Simulation summary

rev-vdW-DF2 predicts that Zn in place of one Ti atom 2.8 Å below the Si/Ti-terminated C54-TiSi2(131) surface (axes a < b < c) (remark: this method missed its lab check on pure metals) has a substitution energy (Zn taken from solid Zn, Ti returned to solid Ti) of 3.30 eV and a segregation energy (from the like site 4.6 Å deep, negative if this site is favored) of 0.18 eV.
RPBE on rescaled rev-vdW-DF2 geometries gives Rh substituting for one Mo atom in the first layer of the Mo(111) surface (remark: the same calculation in rev-vdW-DF2 missed its lab check on pure metals) a substitution energy (Rh taken from solid Rh, Mo returned to solid Mo) of -0.67 eV and a segregation energy (from the like site 5.2 Å deep, negative if this site is favored) of -1.29 eV.